{"formula": "amorphous InGaZnO4 of low density (5.24 g/cm³)", "case": "O atom (bonded to 3 In and 1 Ga; to 3 In without the defect; 2.60 Å from the defect) at interstitial H (charge -1; as H on metal; nearest metals In at 1.8 Å, In at 1.9 Å, Zn at 2.6 Å, Ga at 2.8 Å and In at 3.4 Å)", "xc": "r2SCAN meta-GGA", "remark": "such values missed their lab check; a learned potential made the glass; usually not the lowest form at this charge; includes a lasting rearrangement of the glass", "nuclear quadrupole coupling constant C_Q of ¹⁷O [MHz]": 2.93, "η (EFG)": 0.65}
{"formula": "α-cristobalite SiO₂(101) surface with a single-silanol density of 4.9 nm⁻²", "case": "reaction O-H* + Hf(MeCp)2Me(OMe) → O-Hf(MeCp)2(OMe)* + CH4 (first ligand exchange), A = 1.63 nm² per surface cell", "xc": "ωB97M-V//r2SCAN+rVV10", "remark": "r2SCAN+rVV10 missed its lab check on barriers; a higher saddle may lie on the way", "surface reaction barrier from the adsorbed reactant, E_act [eV]": 1.15, "saddle-point energy relative to the separated reactants [eV]": -0.10, "activation energy of the reverse reaction starting from the adsorbed products [eV]": 2.53, "overall energy barrier including desorption (largest rise from any state to a later one) [eV]": 1.15}